DFT results

Ca-Cu-Sn compound Ca2Cu2Sn [Cmmm], fixed Y2Cu2Sn cell by PET-OMat-S (machine-learned potential) (remark: without LO-TO splitting) → ω_max(Γ) 209 cm^-1
Mg-Nb-Au compound Mg2NbAu3 [P4/mmm] by PET-OMat-S (machine-learned potential) → atomic volume 17.8 Å³ per atom
Mo-Cu compound Mo3Cu [P2/m] by PET-OMat-S (machine-learned potential) (remark: without LO-TO splitting) → ω_max(Γ) 226 cm^-1
Cs3ClBr2 [P-3m1] by r2SCAN meta-GGA → lowest optical phonon frequency at Γ (imaginary shown as negative) 38.68 cm^-1
TiNi (nickel titanium) [P4/nmm] by HISS (remark: without LO-TO splitting) → ω_max(Γ) 265 cm^-1
BaCa4Cd [P4/mmm], +1.5% biaxial strain in the (001) plane by r2SCAN meta-GGA → density of states within about 0.2 eV of the Fermi energy 0.999 states/eV per atom, strain energy per atom 1.395 meV per atom, mean in-plane stress (negative in compression) 0.361 GPa
cubic antiperovskite Ba3SnN by PET-OMAD-S (machine-learned potential) → longitudinal wave velocity of the polycrystalline aggregate 3.090 km s⁻¹, transverse acoustic velocity vT in polycrystalline form 1.606 km s⁻¹, elastic Debye temperature θD 166.8 K
manganese gallium sulfide Mn2Ga2S5 [P-3m1] by optB88-vdW (remark: not the ground state) → atomic volume 20.3 Å³ per atom